Calculated properties

r²SCAN on HSE06 geometries gives a Rh substitutional on Al (Rh_Al) in corundum (Al2O3) (charge +2, spin 1, about C1 symmetry, nucleus: Al with 6 O at 1.81 to 2.03 Å, 2.88 Å from the atom with the most spin) a quadrupole coupling eQVzz/h of ²⁷Al of -3.05 MHz and a net spin on the atom (in its Voronoi cell) of 0.004 electrons. GGA-PBEsol gives O at a vacancy of Au near Au on Al's site in Al2Au in No. 225 (remark: not checked against measurements) a formation energy relative to that of interstitial O next to a vacancy of Al of -1.12 eV. a mean-field microkinetic model on rev-vdW-DF2 (worse than guessing on published processes) predicts that thermal ALD of ZrAl3 on Al-terminated D023-ZrAl3(110) from ZrF4, then AlH3(N(CH3)3) (doses: 10 Pa for 2 s then 100 Pa for 10 s, with 5 s purges) (remark: this model missed its lab check; some by-products' volatility is assumed; the cycles deposit an excess of the co-reactant's metal, off the film's composition; the co-reactant alone keeps depositing its own metal; the outcome rests on a by-product's vapour pressure, which is very unsure) has a net Al growth per cycle (300 °C) of 1.1e+07 atoms/nm² and a net Zr growth per cycle (300 °C) of 0.78 atoms/nm². PBE0-D3(BJ)/SMD//B3LYP-D4 predicts that the aqueous cleavage of the Si-O bond of Si(CH3)2-O in the ring Si(CH3)2O(SiH2O)3 (a cluster model of a low-k organosilicate) by HF2⁻ (3 further explicit waters, etchant at 1 mol/L, associative path) (remark: this method missed its lab check; the change with temperature is unreliable) has a log10 of the Eyring rate per bond in s⁻¹ (80 °C, 1 mol/L of etchant) of -0.5. r²SCAN predicts that a Ru substitutional on In (Ru_In) in zinc-blende InP in No. 216 (net magnetization 1 μB (q = 0), 2 μB (q = -1)) (remark: one charge would lose its carrier to a band; this method missed its lab check) has a transition level above valence band (0/-1) of 1.11 eV and a transition level below conduction band (0/-1) of -0.08 eV. r²SCAN gives an Ag substitutional on Si (Ag_Si) in quartz (SiO2) in No. 154 (net magnetization 2 μB (q = +1), 1 μB (q = 0)) (remark: the same atoms are lower as another defect; one charge would lose its carrier to a band; this method missed its lab check) a transition level above valence band (+1/0) of -0.01 eV and a transition level below conduction band (+1/0) of 6.61 eV. PBEsol on r²SCAN geometries gives one impact of a neutral 25 eV Ne atom on a-Si3N4 with F and NH (rearranged structure) (normal incidence, aimed 0.1 Å from the highest Si atom, on a line passing 0.69 Å from an F 0.6 Å above the top and 0.10 Å from an Si 0.8 Å below the top, slab at 0 K) (remark: not checked against measurements; one trajectory, not a mean; a learned potential made the glass) a lasting energy change (of the relaxed slab and whatever left it, at rest, over the untouched slab and the free projectile) of 3.75 eV. detailed balance with unit sticking on rev-vdW-DF2 predicts that Al(CH3CH(CH2)CH3)2(Me-amd) adsorbed on Al/Cu-terminated θ-CuAl2(101) (Me-amd: N,N'-dimethylacetamidinate) (remark: this method missed its lab check on binding energies) has a log10 of the desorption rate constant in s⁻¹ (200 °C) of 3.9, a log10 of the desorption rate constant in s⁻¹ (300 °C) of 6.7 and a log10 of the desorption rate constant in s⁻¹ (400 °C) of 8.7. RPBE on rescaled r²SCAN geometries predicts that a freestanding 1.29-nm-thick (001)-oriented thin film of Pt2Si in No. 139 (thickness 9 atomic layers, two Si-terminated surfaces, T = 300 K, I ∥ [010]) (remark: not checked against measurements) has a ballistic conductance per width (Fermi level shifted by -0.2 eV) of 8.35 G₀/nm, a ballistic conductance per width (Fermi level shifted by -0.1 eV) of 7.72 G₀/nm, a ballistic conductance per width (Fermi level shifted by +0.1 eV) of 6.10 G₀/nm and a ballistic conductance per width (Fermi level shifted by +0.2 eV) of 6.52 G₀/nm. ωB97M-V on a saddle from the learned potential OrbMol-v2 gives the gas-phase ligand exchange RhH2Cl + AlH3 → RhH3 + AlH2Cl (remark: not checked against measurements; DFT didn't confirm this saddle) a transition-state electronic energy relative to the separated reactants (singlet path) of -191.9 kJ/mol. harmonic transition-state theory on optB88-vdW//rev-vdW-DF2 predicts that the Al(CH3CH(CH2)CH3)2I* → Al(CH3CH(CH2)CH3)2* + I* step on η2-CuAl(001), Al/Cu-terminated, Miller indices for b < c < a (remark: the same calculation in rev-vdW-DF2 missed its lab check on barriers) has a log10 of the forward rate constant in s⁻¹ (200 °C) of 11.8, a log10 of the forward rate constant in s⁻¹ (300 °C) of 12.0, a log10 of the forward rate constant in s⁻¹ (400 °C) of 12.1, a log10 of the backward rate constant in s⁻¹ (300 °C, per site at unit coverages) of 11.4 and a log10 of the reaction probability per collision from the gas (300 °C) of 0.0. binary-encounter-Bethe (BEB) theory on G0W0 levels//ωB97X-D3(BJ) gives gaseous ZnFBr (name: bromofluorozinc) (remark: not checked against measurements) an electron energy at the peak of the ionization cross section of 84 eV. r²SCAN predicts that non-polar orthorhombic (Pbcn) HfO2 with Al on 9.38% of the cation sites and P on 9.38% of the cation sites (stress-free, one quasi-random Hf26Al3P3O64 cell) (remark: not checked against measurements) has a shortest edge of the pseudocubic cell of 4.873 Å, a middle edge of the pseudocubic cell of 5.054 Å and a longest edge of the pseudocubic cell of 5.457 Å. HISS predicts that a Tc substitutional on Zr (Tc_Zr) in monoclinic ZrO2 (net magnetization 2 μB (q = -1), 1 μB (q = -2)) (remark: the spin is unsure; this method missed its lab check) has a transition level above valence band (-1/-2) of 5.42 eV and a transition level below conduction band (-1/-2) of 0.71 eV. PBE0-D3(BJ) predicts that the gas-phase reaction In(OMe)3 + HF → InF(OMe)2 + MeOH (remark: not checked against measurements) has a reaction entropy at 298 K and 1 bar of 29 J/(mol K). r²SCAN-D4//rev-vdW-DF2 gives solid Fe(C8H13O3)3 (C8H13O3 has SMILES CC([O-])=CC(=O)OC(C)(C)C) (4 formula units per primitive cell of the P21/c molecular crystal) (remark: the same calculation in rev-vdW-DF2 missed its lab check on differences between like compounds) a static sublimation energy (no vibrations) of 144.2 kJ/mol, a sublimation enthalpy at 298 K (estimated as the static energy minus 2RT) of 139.3 kJ/mol and a D4 dispersion part of the static sublimation energy of 102.1 kJ/mol. PBEsol on HSE06 geometries predicts that Ca on Al's site next to Mg on Al's site in wurtzite AlN in P63mc (charge 0, spin 1, about Cs symmetry, nucleus: N with 3 Al at 1.92 to 1.94 Å and 1 Ca at 2.22 Å, with the most spin) (remark: the ground state is unsure) has an isotropic ¹⁴N hyperfine coupling a of 7.53 MHz, an axial ¹⁴N hyperfine coupling b (A∥ = a + 2b) of 12.8 MHz, a quadrupole coupling eQVzz/h of ¹⁴N of 3.28 MHz and a net spin on the atom (in its Voronoi cell) of 0.547 electrons. HSE06 gives Ni on Cd's site in Mg3CdTe4 in P-43m (an ordered alloy) (remark: this method missed its lab check) a highest stable charge of 0.00 e and a lowest stable charge of -1 e. LC-ωPBE-D3(BJ)/SMD//B3LYP-D4 gives the aqueous cleavage of the Si-Si bond of Si(OH)3-SiF3 (a cluster model of silicon) by water (3 further explicit waters, in pure water, associative path) (remark: this method missed its lab check) a Gibbs energy of the product complex relative to the separated reactants (25 °C) of -96.3 kJ/mol. r²SCAN+rVV10 gives the reaction HF(g) → HF(surface, split or whole) on hexagonal La2O3(0001) + 1.7 HF/nm² (adsorbed on the bare surface) (periodic surface cell, 1.20 nm² in area) (remark: not checked against measurements; a rebuilt layer, which a real surface needn't reach) a mean reaction energy (from zero up to this coverage) of -1.90 eV and a mean reaction energy (from 0.8 per nm² up to this coverage) of -2.10 eV. HSE06 at r²SCAN's lattice predicts that an In–Li defect pair (In_Zn–Li_Zn) in zinc-blende ZnSe in No. 216 (charge 0, Cs symmetry, local vibrational mode: the 3rd highest of 3, mainly a stretch of Se-Li) has a harmonic wavenumber (64-site cell, one k-point) of 361 cm-1. transition-state theory on RPBE//r²SCAN+rVV10 gives the etch step HCl(g) → Cl (on 1 W) + H (on 1 O) (HCl splitting its H-Cl bond, starting over W and O) on clean monoclinic WO3(001) surface (periodic surface cell, 1.08 nm² in area) (remark: not checked against measurements) a log10 of the rate of crossing the barrier in s⁻¹ (from the gas at 1 Torr, per free site, 600 °C) of 0.7. r²SCAN gives an O atom (bonded to 4 In at 2.08 to 2.25 Å) in amorphous indium-gallium oxide (2:1 In:Ga) (quenched structure 4, no defects) (remark: such values missed their lab check; a learned potential made the glass) a quadrupole coupling C_Q of ¹⁷O of -1.41 MHz and a field-gradient asymmetry η of 0.48. HSE06 ΔSCF on r²SCAN geometries gives an In atom (neighbours O at 2.11, 2.14, 2.14, 2.14 and 2.34 Å; nearest metal Ga at 3.12 Å) in amorphous In-Ga-Zn-O (In:Ga:Zn = 1:2:1) (quenched structure 6, no defects) (remark: not checked against measurements; a learned potential made the glass) a core-level In 3d binding-energy shift (relative to its element's mean in the defect-free film) of 0.22 eV. r²SCAN with HSE06 band edges + a polaron self-interaction correction gives a Hf substitutional on Al (Hf_Al) in ordered Ga0.25Al0.75P in No. 215 (alloy with an ordered atomic arrangement) (remark: spin-orbit coupling matters here, and is left out; less sure for a partly filled d or f shell; this method missed its lab check) a transition level above valence band (+1/0) of 1.74 eV and a transition level below conduction band (+1/0) of 0.57 eV. HSE06 gives an Al–Al defect pair (Al_Hf–Al_Hf) in monoclinic HfO2 in No. 14 (charge -1, spin 1/2, about C1 symmetry, nucleus: Hf with 7 O at 2.03 to 2.32 Å, 4.81 Å from the atom with the most spin) (remark: this charge is never the stable one; the isotropic part lacks core polarization) a principal ¹⁷⁷Hf hyperfine value (smallest in size) of 1.10 MHz, a principal ¹⁷⁷Hf hyperfine value (middle in size) of 1.13 MHz and a principal ¹⁷⁷Hf hyperfine value (largest in size) of 1.89 MHz. HSE06 gives a P–Ga defect pair (P_N–Ga_i) in wurtzite GaN (ground-state configuration in each charge state) (remark: not checked against measurements) a change in formation energy at a hydrostatic volume change of -1.5% (charge +1, Fermi level at the valence band top) of 616 meV, a change in formation energy at a hydrostatic volume change of +1.5% (charge +1, Fermi level at the valence band top) of -598 meV, a change in formation energy at -2% biaxial strain in the (001) plane (charge +1, Fermi level at the valence band top) of 820 meV, a change in formation energy at +2% biaxial strain in the (001) plane (charge +1, Fermi level at the valence band top) of -712 meV, a change in formation energy at -1% strain under uniaxial stress along [100] in the most favourable orientation (charge +1, Fermi level at the valence band top) of 121 meV and a change in formation energy at +1% strain under uniaxial stress along [100] in the most favourable orientation (charge +1, Fermi level at the valence band top) of -165 meV. HSE06 gives interstitial N in HfZrO4 in Pc (net spin 1 μB at charge +2 and 0 μB at charge +1, in a metastable form at charge +1) (remark: the host also self-traps holes; such barriers missed their lab check, and real ones can be far lower) a Marcus capture barrier (hole capture at charge +1) of 0.00 eV. HISS predicts that an N vacancy with added F near the interface of Si3N4 on the polar faces of GaN (a-Si3N4/GaN(0001) Ga-face, interface 1, 5.1 Å into the a-Si3N4) (remark: one site in one model; includes a wider rearrangement of the stack; its rebonding leaves an atom further out short of a bond; not checked against measurements) has a binding energy (positive if bound) relative to a free F atom (Fermi level at the VBM of GaN) of 3.55 eV. ωB97M-V//ωB97X-D3(BJ) gives gaseous VEt4⁻ (anion of: tetraethylvanadium) a ground-state spin multiplicity of 3. r²SCAN predicts that an O atom (bonded to 3 In; 3.80 Å from the defect) at an O vacancy with one H 3.0 Å away (charge -1; as H on metal; the missing O was bonded to 1 Ga and 2 Zn; the metals nearest to the vacant site are Ga at 1.6 Å, Zn at 1.7 Å, Zn at 2.0 Å, Zn at 3.0 Å and Zn at 3.2 Å) in amorphous In-Ga-Zn-O (In:Ga:Zn = 5:1:3) (remark: such values missed their lab check; a learned potential made the glass; it may ionize in a larger cell; metals trap two of the electrons, and in HSE06 such forms are almost never as stable as charge +1) has a quadrupole coupling C_Q of ¹⁷O of 4.95 MHz and a field-gradient asymmetry η of 0.22. r²SCAN-D4//ωB97X-D3(BJ) predicts that dissociative electron attachment to gas-phase Mn(NH2)(CO)3 producing Mn(NH2)(CO)2⁻ and CO (remark: not checked against measurements; the double hybrid and the other functionals disagree; a ground state's spin is unsure) has a thermochemical threshold energy at 0 K of 0.41 eV.